1T-hafnium disulphide, bismuth-on-sulfur substitution (Bi_{S}) by DFT-HSE06 => dNN(Bi–Hf) at q = +1 3.16 Å, magnitude of the Bi displacement from its lattice site for defect charge +1 0.61 Å, dNN(Bi–Hf) at q = 0 3.00 Å, magnitude of the Bi displacement from its lattice site for defect charge 0 0.53 Å, dNN(Bi–Hf) at q = -1 2.88 Å, magnitude of the Bi displacement from its lattice site for defect charge -1 0.49 Å